DFT results

formula, space group, system, method, remark, surface energy [J/m2], experiment
ordered ZnS0.25Se0.5Te0.25(11-20), #156, 10.2 Å film, r2SCAN+rVV10, doubtful: it includes the strain energy of another functional's geometry, 0.40, -
CdCu2(110), #139, 6.5 Å film, PBE, -, 0.95, -
fcc titanium(111), -, 4.7 Å film, PBE, -, 1.77, Ti (phase not stated): mean surface energy 1.69 J/m² (at the melting point)
TiWO4(001), #113, 11.6 Å film, LDA, -, 1.98, -
ZnZrO3, R3c, "(11-20) surface, 10.6 Å film", revPBE, doubtful: it includes the strain energy of another functional's geometry, 1.19, -
WMo, Imma, "(010) surface, 4.4 Å film", PBEsol, -, 3.21, -
cubic cesium hexafluoroaluminate(110), #225, 6.5 Å film, r2SCAN, -, 0.25, -
galena (PbS), Fm-3m, "(110) surface, 10.4 Å film", LDA, doubtful: it includes the strain energy of another functional's geometry, 0.65, -
MnP-type nickel germanide(010), -, 5.2 Å film, PET-MAD-S 1.6 (machine-learned potential), -, 1.55, -
rock-salt hafnium carbide(001), #225, 11.6 Å film, RPBE, doubtful: it includes the strain energy of another functional's geometry, 1.64, "HfC (phase not stated): mean surface energy 2.13 J/m² (1723 K, multiphase equilibrium)"
CoAl2, I4/mmm, "(001) surface, 8.3 Å film", WC, doubtful: it includes the strain energy of another functional's geometry, 1.78, -
ordered RuGe0.5Si0.5(001), #4, 4.8 Å film, PET-OMat-S (machine-learned potential), -, 1.95, -
lanthanum copper oxysulfide(100), #129, 8.0 Å film, MACE-MPA-0 (machine-learned potential), -, 0.70, -
beta-mercury sulfide(110), -, 12.5 Å film, PET-MAD-S 1.6 (machine-learned potential), -, 0.23, -
RuCoGeSi(100), #4, 13.9 Å film, PBE, doubtful: it includes the strain energy of another functional's geometry, 1.53, -
theta-alumina(100), -, 17.4 Å film, r2SCAN, -, 0.81, Al2O3 (phase not stated): mean surface energy 0.9 J/m²